First-principles data

crystal, symmetry, system, functional, remark, result
hexagonal FrScTe₂, #194, -, r2SCANh, -, volume 36.9 Å³ per atom
rhombohedral GeSb₂Se₄, #166, external pressure of 1.5 GPa, rVV10, without LO-TO splitting, highest zone-center phonon frequency 198 cm⁻¹
tetragonal Al₂CO, #115, -, DD-r2SCANH, -, calculated smallest direct gap 2.907 eV
cubic Gd₂Rh₆BC, #225, -, MS1, -, volume 14.5 Å³ per atom
rhombohedral Sn₅SSe₃Te, #160, uniaxial [0001] strain of +0.75%, SevenNet-l3i5 (machine-learned potential), -, volume 28.6 Å³ per atom
tetragonal Sr₂BiO₂, #139, -, GGA-PBEsol, -, lowest optical phonon at the zone centre (negative if imaginary) 22.56 cm⁻¹
tetragonal Mg₃BN₃, #123, -, r2SCAN0, -, calculated smallest direct gap 2.539 eV
monoclinic ZnC₄H₄S₄, #5, -, DD-PBE0, -, calculated band gap 4.22 eV
rhombohedral MgMnAu₃Sn, #160, -, N12, not the ground state, net magnetic moment 0.66 μB per atom
rhombohedral VNbMoP₃, #146, -, GGA-PBEsol, -, volume 14.3 Å³ per atom
cubic HfIr₇, #225, -, r²SCAN, -, formation energy -0.40 eV per atom
rhombohedral TiTaC₂, #160, -, GGA-PBEsol, -, volume 10.7 Å³ per atom
tetragonal Nb₂S, #129, uniaxial [110] strain of +3%, GFN1-xTB (tight binding), doubtful: it relaxed to a cell whose proportions differ from the given one's by over 8%, "density of states within about 0.2 eV of the Fermi level 1.453 states/eV per atom; energy relative to the unstrained cell 7.422 meV/atom; uniaxial stress, positive in tension 3.912 GPa"
cubic Ca₄Zr₃PbO₁₂, #229, -, r2SCAN+rVV10, -, mean electron effective mass 0.37 electron masses
orthorhombic Ba₄BiAsO₈, #65, -, BEEF-vdW, -, mean electron effective mass 0.51 electron masses
Ga2AlAs3, I-4m2, -, BEEF-vdW, -, volume 24.0 Å³ per atom
tetragonal MoCoAl₅, #123, -, GGA-PBEsol, -, formation energy -0.27 eV per atom
trigonal RbScSnBr₆, #149, -, vdW-DF2, doubtful: it includes the strain energy of another functional's geometry, formation energy -1.81 eV per atom
SrIrZn2, R3m, -, r²SCAN, -, resistivity from phonons at 300 K (in the basal plane) 25.45 μΩ cm; resistivity from phonons at 300 K (along c) 81.79 μΩ cm; electron-phonon coupling constant λ 0.504; electrons' mean free path at 300 K 6.588 nm
SrCa3Pt4Ga2, C2, -, WC, doubtful: it includes the strain energy of another functional's geometry, energy of mixing from Ca2Pt2Ga and Sr2Pt2Ga in the Immm structure 7.443 meV/atom
trigonal Sn₄TiS₄Se₆, #156, (0001) in-plane biaxial strain of +2.25%, HSE06+D3(BJ), -, "calculated smallest direct gap 0.930 eV; energy relative to the unstrained cell 10.61 meV/atom; mean in-plane stress, positive in tension 3.195 GPa"
tetragonal SrHfNiAs₂, #119, -, HSE, -, calculated smallest direct gap 0.724 eV
Ta2NbAu, P4/mmm, -, r2SCAN+SOC, -, density of states within about 0.2 eV of the Fermi level 0.872 states/eV per atom; mean Fermi velocity 3.578 10⁵ m/s
Mg2Cd3STe4, R3m, -, PET-OMAD-S (machine-learned potential), without LO-TO splitting, highest zone-center phonon frequency 289 cm⁻¹
rhombohedral Sc₂SiS, #166, -, GGA-PBEsol, -, density of states within about 0.2 eV of the Fermi level 0.366 states/eV per atom; mean Fermi velocity 3.944 10⁵ m/s; shear modulus (Hill average) 37.97 GPa; Young's modulus (Hill average) 99.92 GPa; elastic constant C11 121.5 GPa; elastic constant C12 70.93 GPa
Ga4TeSe2S, Cm, -, SevenNet-0+D3(BJ) (machine-learned potential), -, bulk modulus 25 GPa
rhombohedral CaSc₂HfO₆, #148, -, r2SCAN+rVV10, -, volume 13.8 Å³ per atom
rhombohedral Cu₃VS₃Se, #160, "uniaxial ε_[112̄0] = +1.5%, ε⊥ = 0", AM05+U, -, "energy relative to the unstrained cell 0.899 meV/atom; uniaxial stress, positive in tension 0.998 GPa"
LiGeTaO5, C2/c, -, HSE, -, calculated band gap 5.16 eV
Ta2ZrWC2, P3m1, -, DFT-LDA, -, density of states within about 0.2 eV of the Fermi level 0.296 states/eV per atom
orthorhombic STe₂, #69, -, optB88-vdW, -, volume 31.1 Å³ per atom
tetragonal TiPtAu, #129, -, r2SCAN+SOC, -, volume 16.1 Å³ per atom